{"compound": "ordered Ga0.4Al0.6P0.8As0.2", "space_group": "R3m", "method": "PBE", "remark": "doubtful", "me* [mₑ]": 0.37}
{"compound": "ordered PbS0.125Se0.875", "space_group": "Pmmm", "method": "revPBE", "remark": "doubtful", "me* [mₑ]": 0.13}
{"compound": "ordered Sc0.5In0.25Al0.25N", "space_group": "Pmmm", "method": "r2SCAN", "me* [mₑ]": 0.33}
{"compound": "LaYAlGaO6", "space_group": "R3", "system": "+3% biaxial strain in the (0001) plane, other dimensions held", "method": "r2SCAN", "me* [mₑ]": 0.54}
{"compound": "SiO2", "space_group": "P6222", "system": "+1.5% uniaxial strain along [1-100]", "method": "PBEsol", "me* [mₑ]": 0.52, "lab value": "SiO2 (amorphous): electron mass 0.5 m_e (film, tunnelling effective mass, thermally grown thin oxide, Fowler-Nordheim tunnelling)"}
{"compound": "ordered Mg0.2Zn0.8O", "space_group": "I-4m2", "system": "-3% biaxial strain in the (100) plane", "method": "LDA", "me* [mₑ]": 0.17}
{"compound": "ordered YSc0.5Ga0.5N2", "space_group": "P4mm", "system": "on the lattice of Y2ScInN4", "method": "LDA", "me* [mₑ]": 0.20}
{"compound": "N5 Sc3 Y2", "space_group": "R-3m", "method": "SCAN", "me* [mₑ]": 0.21}
{"compound": "B2NP", "space_group": "P3m1", "method": "r2SCAN", "me* [mₑ]": 0.41}
{"compound": "ScNbO4", "space_group": "P21", "method": "PBEsol", "remark": "doubtful", "me* [mₑ]": 2.32}
{"compound": "ordered Mg0.2Hg0.4Zn0.4S", "space_group": "Imm2", "method": "revTPSS", "me* [mₑ]": 0.14}
{"compound": "N4 Sn3", "space_group": "P31c", "method": "r2SCAN", "me* [mₑ]": 0.11}